First-principles data

## PbMg2S3 [P3m1]
HSE06 results
volume: 26.3 Å³/atom

## LiBiOSe [P4/nmm]
PBEsol results
formation energy from the elements: -1.12 eV/atom

## Zr4FeN2 [Cmcm], spins alternating (001) planes
HSEsol results
remark: doubtful
maximum site-projected spin moment: 2.313 μ_B

## C6H10O6 [C2]
rev-vdW-DF2 results
theoretical lowest direct band-gap energy E_dir: 4.296 eV